NaBa2NH2 [P-3m1] | derived from G0W0@r2SCAN (with r2SCAN's spin-orbit coupling added) | theoretical distance of the quasiparticle gap (G₀W₀ with SOC) from 1.7 eV: 0.57 eV
zincblende gallium monophosphide [F-43m] | derived from G0W0@r2SCAN (with r2SCAN's spin-orbit coupling added) | theoretical distance of the quasiparticle gap (G₀W₀ with SOC) from 1.7 eV: 0.69 eV
BaGaSnH [P3m1] | derived from G0W0@r2SCAN (with r2SCAN's spin-orbit coupling added) | theoretical distance of the quasiparticle gap (G₀W₀ with SOC) from 1.7 eV: 1.04 eV
SrHgTeS [Cmc21] | derived from G0W0@r2SCAN (with r2SCAN's spin-orbit coupling added) | theoretical distance of the quasiparticle gap (G₀W₀ with SOC) from 1.7 eV: 0.23 eV
Cs2SeI6 [Fm-3m] | derived from G0W0@r2SCAN (with r2SCAN's spin-orbit coupling added) | theoretical distance of the quasiparticle gap (G₀W₀ with SOC) from 1.7 eV: 0.12 eV